Simulation summary

an isolated HfO2(011) slab of 5 cation layers cleaved from the bulk polar orthorhombic Pmn21 phase (indexed on a 3.4 × 5.1 × 3.8 Å cell, at -1.5% biaxial strain, bare, faces named by its polarization as cut) was studied in LDA on r2SCAN+rVV10 geometries (remark: not checked against measurements), where its total energy of the uncleaved crystal at matching strain relative to that of undeformed monoclinic bulk (space group P21/c) equals 99.3 meV per cation.